Calculated properties

1. NaAgCrCl6 in No. 5: HSE06 hybrid DFT calculated energy gap 1.4 eV
2. C14H12BBrN2O2 in No. 12: HSE06 hybrid DFT calculated energy gap 3.6 eV
3. Tl4CeBi3Se8 in No. 166: r²SCAN+rVV10 calculated energy gap 0.1 eV
4. La5NiFe4O15 in C2/m: HSE06 hybrid DFT calculated energy gap 0.1 eV
5. K2PuO4 in No. 139: HSE06 hybrid DFT calculated energy gap 2.5 eV
6. ErScO2Se in No. 11: r2SCAN meta-GGA (remark: 4f levels left out) calculated energy gap 2.8 eV
7. C8H12IN3 in P-1: HSE06 hybrid DFT calculated energy gap 4.5 eV
8. Yb2NiOs3 in No. 166: r2SCAN meta-GGA calculated energy gap 0.0 eV
9. KNiFe2Br8 in No. 1: HSE06 hybrid DFT calculated energy gap 1.5 eV
10. Cs2TiP4O13 in No. 2: HSE06 hybrid DFT calculated energy gap 4.5 eV
11. PdGeTeO6 in No. 163: r2SCAN meta-GGA calculated energy gap 1.9 eV
12. Ca3HfZr2N6 in No. 12: HSE06 hybrid DFT calculated energy gap 1.4 eV